Simulation summary

HSE06//r2SCAN+rVV10 run on germanium (110), monolayer hydrogen-terminated (one H per top Ge atom), after 4.4 H per nm² are replaced by chlorine, reaction H(surface) + HCl(g) → Cl(surface) + H2(g), 1.36 nm² cell (remark: r2SCAN+rVV10 missed its lab check on metals) finished: average reaction energy from zero to this coverage = -0.45 eV, mean reaction energy between 2.2 nm⁻² and this coverage = -0.41 eV
r2SCAN+rVV10 run on reconstructed SrO-terminated tetragonal SrTiO3(001) after hydroxylation, with bridging OH on two Sr and lattice OH, carrying 3.3 adsorbed HF per nm², reaction HF(g) → HF(surface, split or whole), 1.21 nm² cell (remark: not checked against measurements) finished: average reaction energy from zero to this coverage = -1.78 eV, mean reaction energy between 1.7 nm⁻² and this coverage = -1.72 eV
r2SCAN+rVV10 run on AlN(10-10) with OH singly capping each uppermost Al and H singly capping each uppermost N, 6.5 OH per nm² of which are substituted by Br, reaction OH(surface) + 1/2 Br2(g) → Br(surface) + 1/2 O2(g) + 1/2 H2(g), 0.93 nm² cell (remark: not checked against measurements; the starting surface has a lower form) finished: average reaction energy from zero to this coverage = 2.11 eV
HSE06//r2SCAN+rVV10 run on GaN(10-10) with OH singly capping each uppermost Ga and H singly capping each uppermost N, 2.0 OH per nm² of which are substituted by Cl, reaction OH(surface) + HCl(g) → Cl(surface) + H2O(g), 0.99 nm² cell (remark: not checked against measurements) finished: average reaction energy from zero to this coverage = -0.53 eV, mean reaction energy between 1.0 nm⁻² and this coverage = -0.51 eV